Simulation summary

Sb2POCl (space group P4/nmm), (100) surface, 7.8 Å film | GGA-PBEsol | electron affinity (EA) 4.3 eV
ordered AlP0.4As0.6(11-20) (space group No. 160), 7.9 Å film | r²SCAN | electron affinity (EA) 4.2 eV
Hf2ZrSSe5 (space group No. 8), sheet, 1 layer | r2SCAN+D3(BJ) | electron affinity (EA) 5.0 eV
theta-aluminum(III) oxide(100), 11.6 Å film | PW91 | electron affinity (EA) 2.8 eV [observed: Al2O3 (phase not stated): electron affinity 1.92 eV]